Computed values

Within PET-OMat-S (machine-learned potential), Y2Sc3N5 (R-3m) (-3% biaxial strain in the (0001) plane) is found to have a strain energy of 31.13 meV atom⁻¹ and an average in-plane normal stress (+ tensile, − compressive) of -13.58 GPa.

Cs2GeSe3 (C2/m, no. 12) was studied in DFT-LDA, where its hole effective mass (harmonic mean over directions) equals 1.245 m₀.

Within GGA-PBEsol, Ta5Ge3 (I4/mcm, no. 140) ((001) in-plane biaxial strain of +1.2%) is found to have a lattice strain perpendicular to the (001) planes of -1.004 %.

Within DFT-LDA, In2CuAg (Pmm2, no. 25) (at 16 GPa) is found to have a D(E) averaged from about 0.2 eV below to about 0.2 eV above EF of 0.229 states/eV per atom and a Fermi velocity averaged over the Fermi surface of 9.892 10⁵ m/s.